Simulation summary

Task: estimate the transition-state theory on optB88-vdW//r²SCAN+rVV10 result for the reaction Mo(C6H6)2 → Mo(C6H6)* + C6H6 on O-covered TiN(111) (1 ML O in the sites the next N layer would occupy), 1/3 of the O carrying H (surface cell area 0.93 nm², p = 10 Pa) (remark: r2SCAN+rVV10 missed its lab check on sticking probabilities; a lower path may exist; a structure isn't fully relaxed).
Answer: activation energy for reaction out of the adsorbed state from the Arrhenius equation at 250 °C 1.63 eV, base-10 logarithm of the unimolecular rate constant from the adsorbed state in s⁻¹ at 250 °C -2.3, log10 of the reverse rate constant in s⁻¹ at 250 °C 1.5 and log10 of the reaction probability per impingement at T = 250 °C -9.4

Task: estimate the transition-state theory on HSE06-D3(BJ)//r²SCAN+rVV10 result for the reaction OH* + OctSH → C8H17S* + H2O (OctSH = 1-octanethiol) on amorphous HfO2 with 6.7 OH per nm² (2.39 nm² cell, gas at 10 Pa) (remark: r2SCAN+rVV10 missed its lab check on sticking probabilities; a lower path may exist; one patch of a glass that a learned potential made).
Answer: activation energy for reaction out of the adsorbed state from the Arrhenius equation at 250 °C 0.53 eV, base-10 logarithm of the unimolecular rate constant from the adsorbed state in s⁻¹ at 250 °C 7.1, log10 of the reverse rate constant in s⁻¹ at 250 °C 11.1 and log10 of the reaction probability per impingement at T = 250 °C 0.0

Task: estimate the transition-state theory on r²SCAN+rVV10 result for the reaction Hf(NMe2)4 → C8H23HfN4* + H* (by C-H scission; Hf(NMe2)4 = tetrakis(dimethylamido)hafnium) at a full inhibitor layer of CF3C2H4SH (bound by CF3C2H4SH → C3H4SF3* + ½ H2; 6.1 per nm²), less one molecule per cell, on W(110) (clean surface) (surface cell area 1.48 nm², p = 10 Pa) (remark: not checked against measurements; the reference layer relaxed to a lower form; with estimated vibrations).
Answer: activation energy for reaction out of the adsorbed state from the Arrhenius equation at 250 °C 2.30 eV, log10(ν / s⁻¹) of the reaction out of the adsorbed state at 250 °C 8.5, base-10 logarithm of the unimolecular rate constant from the adsorbed state in s⁻¹ at 250 °C -13.6, log10 of the reverse rate constant in s⁻¹ at 250 °C -2.9 and log10 of the reaction probability per impingement at T = 250 °C -27.7

Q: What does transition-state theory on rev-vdW-DF2//r²SCAN+rVV10 give for the reaction Hf(OtBu)4 → C16H35HfO4* + H* (by C-H scission, on the surface's metal atoms; Hf(OtBu)4 = tetrakis(tert-butoxo)hafnium) on Ru(0001), with a quarter layer of O in hcp hollows (2×2) (1.76 nm² cell, gas at 10 Pa) (remark: this method missed its lab check on sticking probabilities; includes a rearrangement of the surface; with estimated vibrations)?
A: The activation energy for reaction out of the adsorbed state from the Arrhenius equation at 250 °C is 0.39 eV and the base-10 logarithm of the unimolecular rate constant from the adsorbed state in s⁻¹ at 250 °C is 8.9.

Task: estimate the transition-state theory on optB88-vdW//r²SCAN+rVV10 result for the reaction [C5H7O2]* + Ru(PhEt)(Et-chd) → [C5H7O2]Ru(PhEt)* + Et-chd (Ru(PhEt)(Et-chd) = (1-ethyl-1,4-cyclohexadiene)(ethylbenzene)ruthenium) at a full inhibitor layer of acetylacetone (enol) (bound by Hacac → C5H7O2* + ½ H2; 2.7 per nm²), less one molecule per cell, on Cu(111) (clean surface) (surface cell area 1.48 nm², p = 10 Pa) (remark: not checked against measurements; from a constrained structure, not a true saddle; the constraint may raise the top; the true top may be higher; with estimated vibrations).
Answer: activation energy for reaction out of the adsorbed state from the Arrhenius equation at 250 °C 1.56 eV, base-10 logarithm of the unimolecular rate constant from the adsorbed state in s⁻¹ at 250 °C 0.9 and log10 of the reaction probability per impingement at T = 250 °C -6.1

Q: What does transition-state theory on ωB97M-V//r²SCAN+rVV10 give for the reaction [C8H17O3P]H* + MoO2Cl2 → [C8H17O3P]MoO2Cl* + HCl at a full inhibitor layer of octylphosphonic acid (bound by OctPO3H2 → OctPO3H2*; 4.5 per nm²), less one molecule per cell, on a-Al2O3 with an OH site density of 7.2 sites/nm² (surface cell area 1.11 nm², p = 10 Pa) (remark: not checked against measurements; from a constrained structure, not a true saddle; one patch of a glass that a learned potential made; the products lie above the transition state; the reference layer relaxed to a lower form; the slab has a lower form; with estimated vibrations)?
A: The activation energy for reaction out of the adsorbed state from the Arrhenius equation at 400 °C is 0.62 eV, the base-10 logarithm of the unimolecular rate constant from the adsorbed state in s⁻¹ at 400 °C is 8.6 and the log10 of the reaction probability per impingement at T = 400 °C is -1.7.

Q: What does transition-state theory on optB88-vdW//r²SCAN+rVV10 give for the reaction O-H* + TiI4 → O-TiI3* + HI at a full inhibitor layer of (dimethylamino)trimethylsilane (bound by SiMe3(NMe2) + H* → SiC3H9* + C2H7N; 2.8 per nm²) on a-SiO2 with an OH site density of 4.1 sites/nm² (surface cell area 1.45 nm², p = 10 Pa) (remark: not checked against measurements; one patch of a glass that a learned potential made; the slab has a lower form; with estimated vibrations)?
A: The activation energy for reaction out of the adsorbed state from the Arrhenius equation at 400 °C is 2.35 eV, the base-10 logarithm of the unimolecular rate constant from the adsorbed state in s⁻¹ at 400 °C is -6.0, the log10 of the reverse rate constant in s⁻¹ at 400 °C is 6.8 and the log10 of the reaction probability per impingement at T = 400 °C is -19.6.

Q: What does transition-state theory on rev-vdW-DF2//r²SCAN+rVV10 give for the reaction Ru(EtCp)2 → C14H17Ru* + H* (by C-H scission; Ru(EtCp)2 = bis(ethylcyclopentadienyl)ruthenium) at a full inhibitor layer of bis(dimethylamino)dimethylsilane (bound by SiMe2(NMe2)2 + H* → SiC4H12N* + C2H7N; 2.0 per nm²), less one molecule per cell, on amorphous MoO3 with 4.1 OH per nm² (a model of molybdenum's native oxide) (1.46 nm² cell, gas at 10 Pa) (remark: not checked against measurements; from a constrained structure, not a true saddle; one patch of a glass that a learned potential made; the adsorbed precursor is ionized, so this holds only at about one per cell; with estimated vibrations)?
A: The activation energy for reaction out of the adsorbed state from the Arrhenius equation at 250 °C is 1.38 eV, the base-10 logarithm of the unimolecular rate constant from the adsorbed state in s⁻¹ at 250 °C is 0.3 and the log10 of the one-way (forward) rate per site in s⁻¹ at 250 °C, with no reverse reaction is -6.6.

Q: What does transition-state theory on r²SCAN+rVV10 give for the reaction Hf(NMe2)4 → C8H23HfN4* + H* (by C-H scission, on the surface's metal atoms; Hf(NMe2)4 = tetrakis(dimethylamido)hafnium) at a full inhibitor layer of aniline (bound by aniline → C6H6N* + ½ H2; 3.9 per nm²) on Mo(110), with half a layer of O in threefold hollows (2×1) (1.82 nm² cell, gas at 10 Pa) (remark: not checked against measurements; the inhibitors move aside, over an unknown barrier; with estimated vibrations)?
A: The activation energy for reaction out of the adsorbed state from the Arrhenius equation at 250 °C is 1.50 eV, the log10(ν / s⁻¹) of the reaction out of the adsorbed state at 250 °C is 7.8, the base-10 logarithm of the unimolecular rate constant from the adsorbed state in s⁻¹ at 250 °C is -6.6 and the log10 of the reaction probability per impingement at T = 250 °C is -19.0.

Q: What does transition-state theory on r²SCAN+rVV10 give for the reaction Ru(acac)2(CO)2 → RuC12H14O6* (in which the surface's Si-N bond parts; Ru(acac)2(CO)2 = bis(acetylacetonato)dicarbonylruthenium) on amorphous Si3N4 with 4.3×10¹⁴ cm⁻² NH2 and 4.3×10¹⁴ cm⁻² NH (surface cell area 2.33 nm², p = 10 Pa) (remark: this method missed its lab check on sticking probabilities; its edge-sharing tetrahedra may be unusually reactive; one patch of a glass that a learned potential made; the slab has a lower form)?
A: The activation energy for reaction out of the adsorbed state from the Arrhenius equation at 250 °C is 1.42 eV, the log10(ν / s⁻¹) of the reaction out of the adsorbed state at 250 °C is 11.0, the base-10 logarithm of the unimolecular rate constant from the adsorbed state in s⁻¹ at 250 °C is -2.7, the log10 of the reverse rate constant in s⁻¹ at 250 °C is 0.2 and the log10 of the one-way (forward) rate per site in s⁻¹ at 250 °C, with no reverse reaction is -9.2.